Calculated properties

hydroxylated α-cristobalite SiO$_{2}$(101) (single silanols, 4.9 OH/nm²), band of the rock of CH3 bonded to C (the 2nd highest in wavenumber of 4 such; 4 modes per cell) at the reacting site after the step O-H* + Mo(NtBu)2(NMe2)2 → O-Mo(NtBu)2(NMe2)* + HNMe2, cell area 1.6 nm² by r2SCAN+rVV10 (remark: the product may have lower forms) → contribution of the assigned motion to the band 77 %